DFT results

r2SCAN with half a core hole run on amorphous mixed oxide of indium, gallium and zinc in the atomic proportions 4:1:1, O atom (neighbours Ga at 1.94 Å (which has 6 O), In at 2.16 Å (6 O), In at 2.26 Å (6 O), In at 2.55 Å (6 O)), sample 4, generated by quenching, no defect introduced, smeared by 1 eV, energy axis anchored to the peak position measured for ZnO (remark: such values missed their lab check; a learned potential made the glass) finished: onset of the O K-edge absorption (where the cross-section reaches 0.25 Mb) = 531.22 eV, centroid of the O K-edge absorption (over 528 to 548 eV) = 538.43 eV, peak energy of the O K-edge absorption (1st of 2 peaks) = 534.2 eV, peak energy of the O K-edge absorption (2nd of 2 peaks) = 539.3 eV
r2SCAN with a full core hole run on amorphous mixed oxide of indium, gallium and zinc in the atomic proportions 1:1:4, O atom (neighbours Zn at 2.01 Å (which has 4 O), Zn at 2.03 Å (4 O), In at 2.14 Å (5 O), In at 2.22 Å (5 O)), sample 1, generated by quenching, no defect introduced, smeared by 1 eV, energy axis anchored to the peak position measured for ZnO (remark: such values missed their lab check; a learned potential made the glass) finished: onset of the O K-edge absorption (where the cross-section reaches 0.25 Mb) = 531.92 eV, centroid of the O K-edge absorption (over 528 to 548 eV) = 538.05 eV, peak energy of the O K-edge absorption (1st of 2 peaks) = 535.6 eV, peak energy of the O K-edge absorption (2nd of 2 peaks) = 543.0 eV
r2SCAN with a full core hole run on amorphous indium-gallium oxide (1:1 In:Ga), O atom (neighbours Ga at 1.86 Å (which has 4 O), In at 2.11 Å (5 O), In at 2.17 Å (5 O)), sample 2, generated by quenching, no defect introduced, smeared by 1 eV, energy axis anchored to the peak position measured for ZnO (remark: such values missed their lab check; a learned potential made the glass) finished: onset of the O K-edge absorption (where the cross-section reaches 0.25 Mb) = 531.76 eV, centroid of the O K-edge absorption (over 528 to 548 eV) = 538.22 eV, peak energy of the O K-edge absorption (1st of 3 peaks) = 533.7 eV, peak energy of the O K-edge absorption (2nd of 3 peaks) = 537.4 eV, peak energy of the O K-edge absorption (3rd of 3 peaks) = 545.0 eV
r2SCAN with half a core hole run on amorphous mixed oxide of indium, gallium and zinc in the atomic proportions 5:1:6, mean spectrum of 8 random O atoms, sample 1, generated by quenching, no defect introduced, smeared by 1 eV, energy axis anchored to the peak position measured for ZnO (remark: such values missed their lab check; a learned potential made the glass) finished: onset of the O K-edge absorption (where the cross-section reaches 0.25 Mb) = 531.66 eV, centroid of the O K-edge absorption (over 528 to 548 eV) = 538.62 eV, peak energy of the O K-edge absorption (1st of 2 peaks) = 534.3 eV, peak energy of the O K-edge absorption (2nd of 2 peaks) = 538.0 eV
r2SCAN with half a core hole run on amorphous In-Ga-Zn oxide (In:Ga:Zn = 5:1:3), O atom (neighbours Zn at 1.94 Å (which has 4 O), Zn at 1.98 Å (4 O), Zn at 2.01 Å (4 O), In at 2.28 Å (6 O)), defect-free, quenched sample 2, rearranged to a lower form, 1 eV broadening, energy scale calibrated to ZnO's measured peak (remark: such values missed their lab check; a learned potential made the glass) finished: onset of the O K-edge absorption (where the cross-section reaches 0.25 Mb) = 531.68 eV, centroid of the O K-edge absorption (over 528 to 548 eV) = 538.69 eV, peak energy of the O K-edge absorption (1st of 3 peaks) = 534.5 eV, peak energy of the O K-edge absorption (2nd of 3 peaks) = 536.7 eV, peak energy of the O K-edge absorption (3rd of 3 peaks) = 542.7 eV
r2SCAN with a full core hole run on amorphous mixed oxide of indium, gallium and zinc in the atomic proportions 2:1:1, O atom (neighbours In at 2.07 Å (which has 5 O), In at 2.12 Å (6 O), In at 2.15 Å (6 O)), sample 1, generated by quenching, no defect introduced, smeared by 1 eV, energy axis anchored to the peak position measured for ZnO (remark: such values missed their lab check; a learned potential made the glass) finished: onset of the O K-edge absorption (where the cross-section reaches 0.25 Mb) = 530.86 eV, centroid of the O K-edge absorption (over 528 to 548 eV) = 538.38 eV, peak energy of the O K-edge absorption (1st of 5 peaks) = 533.0 eV, peak energy of the O K-edge absorption (2nd of 5 peaks) = 535.4 eV, peak energy of the O K-edge absorption (3rd of 5 peaks) = 539.6 eV, peak energy of the O K-edge absorption (4th of 5 peaks) = 543.1 eV
r2SCAN with half a core hole run on amorphous InGaZnO4 (a-InGaZnO4), O atom (of those within 4 Å) whose 1s level changes most at an O vacancy (charge 0) (remark: such values missed their lab check; a learned potential made the glass; some sites may ionize in a larger cell; some sites include a lasting rearrangement of the glass) finished: onset of the O K-edge absorption (where the cross-section reaches 0.25 Mb, with 1 eV broadening, calibrated to ZnO's measured peak, mean over the 5 sites where it's bonded to 1 In, 1 Ga and 2 Zn) = 531.90 eV, onset of the O K-edge absorption (where the cross-section reaches 0.25 Mb, with 1 eV broadening, calibrated to ZnO's measured peak, mean over the 4 sites where it's bonded to 1 In and 3 Zn) = 531.44 eV, centroid of the O K-edge absorption (over 528 to 548 eV, with 1 eV broadening, calibrated to ZnO's measured peak, mean over 64 sites) = 538.69 eV, centroid of the O K-edge absorption (over 528 to 548 eV, with 1 eV broadening, calibrated to ZnO's measured peak, lowest of 64 sites) = 537.85 eV, centroid of the O K-edge absorption (over 528 to 548 eV, with 1 eV broadening, calibrated to ZnO's measured peak, highest of 64 sites) = 539.20 eV, scatter (1σ) of the centroid of the O K-edge absorption (over 64 sites) = 0.28 eV
r2SCAN with half a core hole run on amorphous mixed oxide of indium, gallium and zinc in the atomic proportions 1:2:1, O atom (neighbours Ga at 1.84 Å (which has 4 O), Ga at 1.93 Å (5 O), In at 2.10 Å (5 O), Zn at 2.30 Å (5 O)), sample 1, generated by quenching, no defect introduced, smeared by 1 eV, energy axis anchored to the peak position measured for ZnO (remark: such values missed their lab check; a learned potential made the glass) finished: onset of the O K-edge absorption (where the cross-section reaches 0.25 Mb) = 532.81 eV, centroid of the O K-edge absorption (over 528 to 548 eV) = 539.13 eV, peak energy of the O K-edge absorption (1st of 2 peaks) = 535.1 eV, peak energy of the O K-edge absorption (2nd of 2 peaks) = 537.7 eV